DFT results

potassium copper oxide KCuO (I4/mmm), fixed RbCuO cell by mBJ => effective mass of electrons 0.70 m0
ZrSi$_2$O$_6$ (C222), [001], [100] shear strain component = +4.5% by PBE0@PBE => calculated VBM–CBM gap 7.46 eV